Benchmark for YCo4B4 (P42/nmc)

Lattice constant c. Calculations give 6.974 Å with DFT-PBE. In the lab it is 7.015 Å (298 K).

Lattice constant a. Calculations give 5.004 Å with DFT-PBE. Experiment gives 5.028 Å (298 K).